Formula & Case & Functional & Remark & Result \\
\hline
the reaction HCOOH* → COOH* + H* on Ru(0001) precovered with 2.9 PF3 per nm² & 1.02 nm² cell & harmonic transition-state theory on RPBE//rev-vdW-DF2 & any barrier to entering the layer is left out & log10 of the reactive sticking coefficient at 300 °C, neglecting site blocking by the layer -8.2 \\
reaction (CH3)2NNH2* → N(CH3)2* + NH2* on Mo(110) precovered with 4.5 N(CH3)2 per nm² & 1.12 nm² cell & harmonic transition-state theory on r²SCAN+rVV10//rev-vdW-DF2 & the same calculation in rev-vdW-DF2 missed its lab check on clean surfaces' barriers; the layer rearranges into a higher form than its reference, and a lower one may exist; any barrier to entering the layer is left out; only an estimate, as no saddle converged; may be too fast, as any rise to the separated fragments isn't counted & log10 of the reactive sticking coefficient at 300 °C, neglecting site blocking by the layer -4.4 \\
transfer of one oxygen atom from HCHO* to the surface, leaving CH2*, on Rh(111) initially covered with 1.9 Cp rings/nm² & 1.57 nm² cell & harmonic transition-state theory on rev-vdW-DF2 & this method missed its lab check on clean surfaces' barriers; any barrier to entering the layer is left out & log10 of the reactive sticking coefficient at 300 °C, neglecting site blocking by the layer -3.8 \\
the reaction Ir(hfac)(CO)2* → Ir(CO)2* + hfac* on Ir(111) precovered with 11.2 Al per nm² & 1.61 nm² cell, hfac: hexafluoroacetylacetonate & harmonic transition-state theory on r²SCAN+rVV10//rev-vdW-DF2 & the same calculation in rev-vdW-DF2 missed its lab check on clean surfaces' barriers; the surface itself rearranges; the search may have missed a lower arrangement of the layer; the saddle is mainly another motion than the bond's breaking; may be too fast, as any rise to the separated fragments isn't counted; further bonds break past the saddle & base-10 logarithm of the reactive sticking coefficient at 300 °C 0.0 \\